## Nb6WMo5 (space group Immm)
PET-MAD-S 1.6 (machine-learned potential) results
lowest optical phonon frequency at Γ (imaginary shown as negative): 106.7 cm^-1

## monoclinic SrCa3Zn (space group Cm)
MACE-MPA-0 (machine-learned potential) results
lowest optical phonon frequency at Γ (imaginary shown as negative): 38.21 cm^-1

## tetragonal VCo4Ga3 (space group I4/mmm)
PBEsol results
lowest optical phonon frequency at Γ (imaginary shown as negative): 148.5 cm^-1

## Ga8Al3 (space group C2/m)
PET-OMAD-S (machine-learned potential) results
remark: doubtful: it relaxed to a cell whose proportions differ from the given one's by over 8%
lowest optical phonon frequency at Γ (imaginary shown as negative): 33.22 cm^-1

## monoclinic TiNiAl6 (space group C2/m)
PET-OMat-S (machine-learned potential) results
lowest optical phonon frequency at Γ (imaginary shown as negative): 73.51 cm^-1

## monoclinic Ti4CN3 (space group P2/c)
PBEsol results
lowest optical phonon frequency at Γ (imaginary shown as negative): 184.7 cm^-1

## pseudobrookite Sc2TiO5
SevenNet-0 (machine-learned potential) results
lowest optical phonon frequency at Γ (imaginary shown as negative): 53.67 cm^-1

## tetragonal WIr2Ga (space group P4/mmm)
PBEsol results
lowest optical phonon frequency at Γ (imaginary shown as negative): 99.09 cm^-1